Calculated properties

Calculations on an As vacancy near the pseudomorphic In0.5Al0.5As/In0.5Ga0.5As(001) interface (3.7 Å into the In0.5Ga0.5As from interface 1, at a site bonded to 2 Ga + 2 In) with TASK (remark: one site in one model; a metastable level in HSE06; the same calculation in HSE06 missed its lab check) yield a thermodynamic charge-state transition energy (+1/0) from the valence band top of In0.5Ga0.5As of 0.69 eV.
Calculations on interstitial W in baddeleyite-type HfO2 (charge +4, atom: O with 1 W at 2.17 Å, 3 Hf at 2.19 to 2.25 Å and 3 O at 2.41 to 2.63 Å, 2.2 Å from the defect) with r²SCAN ΔSCF (remark: such values missed their lab check; the ground state's spin is unsure) yield a ΔEB(O 1s) relative to the same site in the perfect lattice of 1.21 eV, an O 1s XPS chemical shift vs. the mean of all oxygen sites in the defect-free crystal of 1.46 eV, an initial-state term of ΔEB(O 1s) (defective minus perfect crystal, same site) of 1.43 eV and a core-hole screening component of the oxygen 1s XPS chemical shift vs. the same crystallographic site in the defect-free crystal of -0.22 eV.
Calculations on interstitial B in low quartz (O2Si) (net spin 0 μB at charge +1 and 1 μB at charge 0, in a metastable form at charge 0) with HISS (remark: one charge is never the lowest (negative U); from an extrapolated curve; such values missed their lab check) yield a Franck–Condon shift dFC in charge state 0, from the geometry of charge state +1 of 1.79 eV and a Huang–Rhys factor for lattice relaxation after the charge-state change +1 → 0, evaluated in charge state 0 of 67.
Calculations on a Zn atom (bonded to 4 O; 3.14 Å from the defect) at an O vacancy (charge +2; the missing O was bonded to 2 In and 2 Zn; nearest metals Zn at 1.9 Å, In at 1.9 Å, Zn at 2.0 Å, In at 2.5 Å and Zn at 3.0 Å) in amorphous In-Zn oxide (In:Zn = 1:2) with r²SCAN (remark: not checked against measurements; a learned potential made the glass; without the cell's charged background, about 0.2 eV higher per unit of positive charge; with the core hole its sign may differ) yield an initial-state contribution to the Zn 1s binding energy shift from the average over Zn atoms in the defect-free film of -0.24 eV and an initial-state Zn 1s core-level binding energy shift relative to the same atom in the defect-free structure of 0.20 eV.
With ωB97X-D3(BJ), we obtain for the transition state of the gas-phase reaction Al(CH3CH(CH3)O)(CH3)2 + Si(OH)3(Si(OH)3) → Al(CH3CH(CH3)O)(Si(OH)3)(CH3) + Si(OH)3(CH3) (singlet path, step 2 of 2; second reactant: a molecular model of an oxygen vacancy, which is an Si-Si bond; surface modeled: silica) (remark: another of the model's groups binds in the highest saddle, which may lie too low) an interatomic distance R(Al-C) for the bond cleaved during the reaction of 3.88 Å, a Mayer bond order (MBO) of the Al–C bond cleaved during the reaction of 0.00, a Si···Si separation for the bond broken by the reaction of 3.15 Å, a Mayer bond order of the silicon–silicon bond that breaks during the reaction of 0.21, a r(Al–Si) for the bond made in the reaction of 2.39 Å and an aluminum-silicon bond order from Mayer analysis for the bond that the reaction forms of 0.71.
With rev-vdW-DF2, we obtain for atomic iodine adsorbed on the Si-terminated (111) surface of CoSi2 with 6.3 preadsorbed CH2CHCH2 per nm² (1.12 nm² cell) (remark: the surface itself rearranges; the layer rearranges into a higher form than its reference, and a lower one may exist; the search may have missed a lower arrangement of the layer) a shortest I-Si distance (adsorbate I, surface Si) of 2.56 Å.
Calculations on the reaction Si-Si + NH3 → Si-NH2 + H-Si of one molecule with one Si-Si bond in amorphous Si40O70 (SiOₓ, x = 1.75) (at one 2.37 Å bond picked for a low transition state, with the attacked Si bonded to 3 O and 1 Si, and the leaving Si to 3 O and 1 Si at angles of 107°, 110° and 112° to the bond, in the product) with r²SCAN+rVV10 (remark: the glass is a bond-switching model) yield a net atomic charge on the attacked Si (Bader) of 3.23 e, a QTAIM charge of the leaving Si atom of 3.13 e, a Bader charge q of the N from the incoming molecule of -1.64 e and a QTAIM charge of the transferred H atom of -0.67 e.
Calculations on the reaction (CH3)2NNH2* → N(CH3)2* + NH2* on Rh(111) precovered with 2.5 Me-amd per nm² (1.57 nm² cell, Me-amd: N,N'-dimethylacetamidinate) with rev-vdW-DF2 (remark: this method missed its lab check on clean surfaces' barriers) yield a barrier height from the adsorbed reactant to the transition state of 0.37 eV.
Calculations on a Ga atom (with a share of the trapped electrons; neighbours O at 1.88, 1.90 and 2.01 Å; nearest metal Ga at 2.64 Å; 1.57 Å from the defect) at an O vacancy (charge 0; the missing O was bonded to 1 In and 2 Ga; nearest metals Ga at 1.6 Å, Ga at 1.6 Å, In at 2.3 Å, Ga at 3.5 Å and Ga at 3.8 Å) in a-InGaZnO (In:Ga:Zn = 2:3:1) with LAK on r²SCAN geometries (remark: such values missed their lab check; a learned potential made the glass; the sign means little, as η is near 1) yield a ⁷¹Ga quadrupole coupling constant (C_Q) of -21.5 MHz and an EFG asymmetry parameter η of 0.95.
Calculations on the elementary step Al(CH3)2Cl* → Al(CH3)2* + Cl* on the Al-terminated (110) surface of Al3Ta at a preadsorbed Al coverage of 17.2 nm⁻² (1.4 nm² cell) with r²SCAN+rVV10//rev-vdW-DF2 (remark: the same calculation in rev-vdW-DF2 missed its lab check on clean surfaces' barriers) yield a barrier height from the adsorbed reactant to the transition state of 0.22 eV, an Ea of the reverse step, with the products adsorbed apart as the reference of 0.45 eV and an apparent activation barrier, referenced to the gas-phase reactant of -0.69 eV.
Calculations on the TS of the protolysis Al(C2H5)(OH)2(g) + H2O(g) → Al(OH)3(g) + C2H6(g) (singlet path) with ωB97X-D3(BJ) yield an absolute value of the imaginary frequency of 1235 1/cm, a r(Al–H) for the extra bond linking the two reactants of 1.79 Å, an Al-H Mayer bond order (extra bond between the reactants) of 0.14 and a Hirshfeld partial charge summed over the first reactant's atoms of -0.05 e.
Calculations on a S–C defect pair (S_Ge–C_Ge) in alpha-Ge (in its lowest form at each charge) with HSE yield a change in defect formation energy at -1.5% volumetric strain under hydrostatic deformation, charge state +1, Fermi level at the VBM of -120 meV, a change in defect formation energy at +1.5% volumetric strain under hydrostatic deformation, charge state +1, Fermi level at the VBM of 111 meV, a change in defect formation energy at -2% biaxial strain in the (001) plane, most favorable orientation, charge state +1, Fermi level at the VBM of -136 meV, a change in defect formation energy at +2% biaxial strain in the (001) plane, most favorable orientation, charge state +1, Fermi level at the VBM of 346 meV, a formation energy at -1% strain under [110] uniaxial stress relative to the unstrained crystal, charge state +1, energetically most favourable orientation, Fermi level at the valence band maximum of -49 meV and a formation energy at +1% strain under [110] uniaxial stress relative to the unstrained crystal, charge state +1, energetically most favourable orientation, Fermi level at the valence band maximum of 23 meV.
With RPBE, we obtain for NTi2 in #136 (anti-rutile-type structure, in shear on (010) along [001], other stresses relaxed) a τ_true at shear strain γ = 1.4% of 1.91 GPa, a τ_true at shear strain γ = 3.5% of 4.74 GPa, a τ_true at shear strain γ = 7% of 9.33 GPa, a τ_true at shear strain γ = 10.5% of 13.6 GPa, a τ_true at shear strain γ = 14% of 17.2 GPa and a τ_true at shear strain γ = 17.5% of 19.4 GPa.
Calculations on Ag in Fm-3m (in shear on (001) along [110], other stresses relaxed) with r²SCAN yield an elastic strain energy per atom at a shear strain of 1.4% of 0.4 meV/atom, an elastic strain energy per atom at a shear strain of 3.5% of 2.7 meV/atom, an elastic strain energy per atom at a shear strain of 7% of 10.8 meV/atom and an elastic strain energy per atom at a shear strain of 10.5% of 23.4 meV/atom.
With RPBE//r²SCAN+rVV10, we obtain for the removal of one surface atom as MgF2(g) on MgO(111) (hydroxylated, initial bridging OH: 13.1 nm⁻², OH replaced by F: 3.3 nm⁻²) (0.92 nm² cell) (remark: not checked against measurements; an upper bound) an E_removal (easiest site found, any ligands from the surface) of 5.73 eV.
With HSE, we obtain for a Bi atom occupying a Ge lattice site in ordered GeSe0.75S0.25 in #2 (an ordered alloy, on the 2i site with 1 S + 2 Se neighbours at a mean 2.53 Å) a nearest-neighbour Bi–S distance, charge state +1 of 2.62 Å, a bismuth displacement from the lattice site in the +1 charge state of 0.15 Å, a nearest-neighbour Bi–Se distance, charge state -1 of 2.82 Å and a bismuth displacement from the lattice site in the -1 charge state of 0.53 Å.